First-principles data

Q: What does r2SCAN+rVV10 give for Cs$_3$CaGe$_2$Cl$_9$ (space group P-3m1)?
A: The number of electrons in occupied 5p states per Cs atom is 6.0, the VBM-referenced center of mass of the occupied Cs 5p partial DOS is -7.67 eV, the number of electrons in occupied 4s states per Ge atom is 1.9, the VBM-referenced center of mass of the occupied Ge 4s partial DOS is -6.16 eV, the number of electrons in occupied 4p states per Ge atom is 1.5 and the number of electrons in occupied 3p states per Cl atom is 5.6.

Task: estimate the r²SCAN result for Hf$_3$Pt$_4$Bi$_2$Sb$_2$ (space group I-42m).
Answer: avg. Bader vol. (Hf) 14.6 Å³, avg. Bader vol. (Pt) 26.7 Å³, avg. Bader vol. (Bi) 29.8 Å³ and avg. Bader vol. (Sb) 25.1 Å³